First-principles data

r2SCAN meta-GGA predicts that Fe2AlGe in Fm-3m, no. 225 has a net moment of 0.00 μB/atom. r2SCAN meta-GGA gives W23OsRh48 in Pm, no. 6 a net moment of 0.00 μB/atom. r2SCAN meta-GGA predicts that Ni5IrIn3Pb3 in Pmm2 has a net moment of 0.00 μB/atom. HSE06 hybrid DFT gives Ta3O6N in Cm, no. 8 a net moment of 0.00 μB/atom. r2SCAN+U gives perovskite DyCoO3 (remark: 4f moments left out) a net moment of 0.00 μB/atom. r2SCAN meta-GGA predicts that Cs3Zn2F7 in I4/mmm, no. 139 has a net moment of 0.00 μB/atom. HSE06 hybrid DFT predicts that Y2Te5O13 in P-1, no. 2 has a net moment of 0.00 μB/atom. r2SCAN meta-GGA gives La3Zn3Si2 in Cmcm, no. 63 a net moment of 0.00 μB/atom. r2SCAN meta-GGA predicts that rock-salt CsF in Fm-3m, no. 225 has a net moment of 0.00 μB/atom. optB86b-vdW gives MgGa2SiN4 in I-42m a net moment of 0.00 μB/atom. r2SCAN meta-GGA gives Ce3Al4Si6 in P-3m1, no. 164 (remark: the magnetic order is undecided) a net moment of 0.24 μB/atom. r2SCAN meta-GGA predicts that Li5Ti7O16 in Pnnm, no. 58 has a net moment of 0.00 μB/atom. r2SCAN meta-GGA predicts that Ti2V3C4 in C2/m, no. 12 has a net moment of 0.00 μB/atom. r2SCAN+rVV10 gives KZn4As2P in P4/mmm, no. 123 a net moment of 0.00 μB/atom. r2SCAN meta-GGA predicts that TmZr2Pd9 in P4/mmm, no. 123 (remark: 4f moments left out) has a net moment of 0.00 μB/atom. r2SCAN meta-GGA gives Zr2RhCu in Fm-3m a net moment of 0.00 μB/atom. HSE06+D3 predicts that β-GaO(OH) has a net moment of 0.00 μB/atom. r2SCAN meta-GGA predicts that LuNiSi2 in Cmcm, no. 63 has a net moment of 0.00 μB/atom. HSE06 hybrid DFT gives Mg2ZnO3 in Cmc21, no. 36 a net moment of 0.00 μB/atom. r2SCAN meta-GGA predicts that cubic Rb2Te has a net moment of 0.00 μB/atom. HSE06 hybrid DFT predicts that Sr2Al2SiO7 in P21, no. 4 has a net moment of 0.00 μB/atom. HSE06 hybrid DFT gives Ca4As2Se in I-42d a net moment of 0.00 μB/atom. r2SCAN meta-GGA predicts that Ca5Rh2 in C2/c has a net moment of 0.00 μB/atom. r2SCAN+rVV10 predicts that NdAgGa3 in I4mm, no. 107 (remark: 4f moments left out) has a net moment of 0.00 μB/atom.